DFT results

compound  symmetry  case  method  remark  result
Ti<sub>4</sub>B<sub>2</sub>SnPb  P2/m, #10  -  HSE06  -  volume per atom 16 Å3/atom
Sc<sub>4</sub>Zr<sub>2</sub>Al<sub>2</sub>SiC  I4/mmm, #139  -3.6% uniaxial strain along [100], other dimensions held  r2SCAN  -  nearest-neighbor distance averaged over all atoms 2.422 Å; minimum first-shell distance around Sc 2.172 Å; maximum first-shell Sc–neighbour separation r<sub>max</sub> 2.437 Å
Sc<sub>2</sub>PbZrO<sub>6</sub>  R3, #146  -  SevenNet-l3i5+D3(BJ) (machine-learned potential)  -  bulk modulus B 137 GPa
TiRuSi  Pnma, #62  -3% biaxial strain in the (001) plane  r2SCAN  -  lattice parameter a 5.938 Å; lattice parameter b 3.858 Å; c-axis length 7.373 Å; volumetric mass density 6.962 g/cm³; nearest-neighbor distance averaged over all atoms 2.467 Å; minimum first-shell distance around Ru 2.378 Å
K2ReF6  P-3m1  -  PBEsol  -  elastic stiffness coefficient c<sub>44</sub> 11.73 GPa; largest local magnetic moment (spin contribution) 2.323 μB; Poisson's ratio from the Hill-averaged bulk and shear moduli 0.302; v<sub>L</sub> (polycrystal) 3.224 km/s; polycrystalline transverse sound velocity 1.717 km/s; Θ<sub>D</sub> (elastic) 231.9 K
orthorhombic SiS<sub>2</sub>  -  -3% biaxial strain in the (010) plane  RS-DDH  -  calculated E<sub>g</sub> 4.6 eV
MnCO₃  P2/c  spins parallel  HSE06  -  calculated E<sub>g</sub> 4.6 eV
Co<sub>4</sub>Pd<sub>3</sub>Cu  Immm, #71  -  MACE-MPA-0 (machine-learned potential)  -  ΔH<sub>f</sub> 0.0 eV atom⁻¹
LaRu<sub>2</sub>FeO<sub>6</sub>  R3, #146  -  HSE06  doubtful  largest local magnetic moment (spin contribution) 4.122 μB
AgSO<sub>3</sub>  P2<sub>1</sub>/m, #11  -  HSE06  -  calculated smallest valence-to-conduction band gap at the same k-point 2.761 eV; directional harmonic mean hole mass ⟨1/m<sub>h</sub>*⟩⁻¹ 1.283 m₀
LiUFe4Sb4  Cmmm  -  HSE06  -  calculated E<sub>g</sub> 0.0 eV
CS<sub>2</sub>  P4<sub>2</sub>/mnm, #136  at 1 GPa  MGGAC  -  electron band mass 1.07 m₀
Zr<sub>2</sub>HfS<sub>2</sub>Se<sub>4</sub>  P3m1, #156  -  PBEsol0  -  calculated E<sub>g</sub> 1.6 eV
B-Ta2O5  C2/c  -1% biaxial strain in the (100) plane  PBEsol  -  electron band mass 2.28 m₀
CuCr<sub>4</sub>AlSe<sub>8</sub>  F-43m, #216  -  PBEsol  -  calculated E<sub>g</sub> 0.0 eV
Au<sub>5</sub>Co  Cmmm, #65  spins ferromagnetic  LDA  -  mean density of states in a window of roughly ±0.4 eV centred on E<sub>F</sub> 0.955 states/eV per atom; spin polarization around the Fermi energy -69.42 %; largest local magnetic moment (spin contribution) 1.645 μB
Ni<sub>3</sub>AgIn<sub>4</sub>  P4/mmm, #123  P4/mmm order with 50% unlike pairs  r2SCAN  -  volumetric mass density 9.472 g/cm³; nearest-neighbor distance averaged over all atoms 2.739 Å
ZrInAl<sub>2</sub>  P4/mmm, #123  -  vdW-DF2  -  calculated E<sub>g</sub> 0.0 eV
HgZn<sub>6</sub>S<sub>7</sub>  R3m, #160  -  BEEF-vdW  -  directional harmonic mean hole mass ⟨1/m<sub>h</sub>*⟩⁻¹ 0.588 m₀
chalcopyrite ZnGeP<sub>2</sub>  -  -1% biaxial strain in the (110) plane  GAM  doubtful  electron band mass 0.26 m₀
Bi2GaSbTe6  Cm  -  r²SCAN+rVV10  -  volumetric mass density 6.835 g/cm³; nearest-neighbor distance averaged over all atoms 2.880 Å; lattice parameter a 14.93 Å; lattice parameter b 8.411 Å; c-axis length 11.81 Å; ∠(a, c) of the conventional cell 115.8 degrees
Cs<sub>2</sub>TlCl<sub>5</sub>  I4mm, #107  -  r²SCAN0  -  calculated smallest valence-to-conduction band gap at the same k-point 4.628 eV
VReFe<sub>4</sub>  F-43m, #216  -2% biaxial strain in the (001) plane  PBEsol  -  volumetric mass density 11.53 g/cm³; nearest-neighbor distance averaged over all atoms 2.367 Å; minimum first-shell distance around Re 2.642 Å; maximum first-shell Re–neighbour separation r<sub>max</sub> 2.784 Å; perpendicular strain ε<sub>⊥</sub> along the (001) normal 1.956 %
HfZr<sub>2</sub>Ni<sub>4</sub>Ge<sub>4</sub>  Immm, #71  -0.5% uniaxial strain along [100]  r2SCAN  -  mean density of states in a window of roughly ±0.4 eV centred on E<sub>F</sub> 0.405 states/eV per atom; elastic strain energy 0.262 meV/atom; uniaxial stress (tension positive) -1.150 GPa
BeZn<sub>3</sub>Se<sub>4</sub>  P-43m, #215  -1.5% uniaxial strain along [001]  PBEsol  -  calculated smallest valence-to-conduction band gap at the same k-point 1.819 eV
ZnIn<sub>4</sub>Sb<sub>4</sub>S  R3m, #160  -  r2SCAN  -  volumetric mass density 5.347 g/cm³; nearest-neighbor distance averaged over all atoms 2.700 Å; lattice parameter a 4.536 Å; c-axis length 54.57 Å; ⟨d<sub>NN</sub>⟩ (Zn site, 4-fold coordination) 2.668 Å
Mn<sub>4</sub>PtPd<sub>2</sub>Ni<sub>3</sub>  P4mm, #99  -  LDA  -  total magnetic moment per atom 1.6 μ_B/atom
LaRe<sub>2</sub>B<sub>2</sub>  I4/mmm, #139  -  RPA@r²SCAN  -  ΔH<sub>f</sub> -0.1 eV atom⁻¹
MnPd<sub>2</sub>Ga  Fm-3m, #225  -  PBEsol  -  calculated E<sub>g</sub> 0.0 eV
Ti6In2N  P-3m1  -  PET-OMAD-S (machine-learned potential)  -  ΔH<sub>f</sub> -0.6 eV atom⁻¹
PbSrTi<sub>2</sub>O<sub>6</sub>  P4/mmm, #123  at 2 GPa  r2SCAN  doubtful  electron band mass 0.67 m₀
tetragonal SrSnO3  I4/mcm  -  rMS-RPBEl  doubtful  directional harmonic mean hole mass ⟨1/m<sub>h</sub>*⟩⁻¹ 1.762 m₀